| Compound | Symmetry | Method | Film's extinction coefficient k at 532 nm | Film's refractive index n at 532 nm |
|---|---|---|---|---|
| HfTiTa4O8N4 | P21 | r²SCAN with the gap of HSE06, with independent particles | 0.00 | 2.68 |
| Ca2Ta2O7 (calcium pyrotantalate) | Fd-3m | r²SCAN with the gap of HSE06, with independent particles | 0.00 | 2.09 |
| Ruddlesden-Popper strontium orthotitanate | - | r²SCAN with the gap of HSE06, with independent particles | 0.00 | 2.13 |
| thoreaulite (SnTa2O6) | - | r²SCAN with the gap of HSE06, with independent particles | 0.00 | 2.44 |
| HfTiNb4O8N4 | Pc | r²SCAN with the gap of HSE06, with independent particles | 0.00 | 2.89 |
| β-TeO2 | Pbca | r²SCAN with the gap of HSE06, with independent particles | 0.00 | 2.18 |
| BaCaMgTe3 | Pnma | r²SCAN with the gap of HSE06, with independent particles | 0.00 | 2.62 |